crystal	system	method	remark	result
largely disordered Lu/a-HfSiO4, with 7 O/nm² at the interface	-	DFT (r2SCAN)	a learned potential made the glass; this method failed its lab check	effective work function 3.533 eV
Sn replacing Ge or Si at the interface between Ge and the Si(001) substrate	impurity sheet density 1.69×10¹⁴ cm⁻²	DFT (r2SCAN)	-	energy relative to the main interface site (in place of Si, in the interior of Si) 0.06 eV; energy relative to the main interface site (in place of Si, in the sixth atomic layer of Si) 0.06 eV; energy relative to the main interface site (in place of Si, in the third atomic layer of Si) 0.06 eV; energy relative to the main interface site (in place of Si, in the first atomic layer of Si) 0.02 eV; energy relative to the main interface site (in place of Ge, in the first atomic layer of Ge) 0.06 eV; energy relative to the main interface site (in place of Ge, in the second atomic layer of Ge) 0.00 eV